crystal  space group  theory  bulk modulus K [GPa]
CdBeSSe  R3m, rhombohedral  PET-MAD-S 1.6 (machine-learned potential)  61
PtNb5  C2/m, monoclinic  PET-MAD-S 1.6 (machine-learned potential)  151
TiCs2Cl4Br2  C2/m, monoclinic  PET-OMAD-S (machine-learned potential)  11
PtPdSe2  Pmmm, orthorhombic  DFT (PBEsol)  105
BiCdTlCl6  P312, trigonal  MACE-MPA-0 (machine-learned potential)  14
Zn2PtNi3La4  Cm, monoclinic  PET-OMat-S (machine-learned potential)  74
Mn3HgTe4  P1  DFT (PBEsol)  42
AuKO  I4/mmm, tetragonal  HISS  34
CsTlCu2Br3Cl  P1  DFT (PBEsol)  9
In2AgS3I  Cm, monoclinic  MACE-MPA-0+D3(BJ) (machine-learned potential)  31
TiAg2  Cmmm  PET-OMat-S (machine-learned potential)  94
Ba2IrH5  I4mm  PET-OMAD-S (machine-learned potential)  36